Computed values

Formula; Case; Functional; Remark; Shortest bond from adsorbate C to surface Co [Å]; C-O bond length within the adsorbate [Å]
CO_ad on the CoAl(110) facet terminated by both Al and Co and already bearing O adatoms at an areal density of 11.0 nm⁻²; cell cross-section 0.91 nm^2; rev-vdW-DF2; "the surface itself rearranges; the layer rearranges into a higher form than its reference, and a lower one may exist"; 1.74; 1.16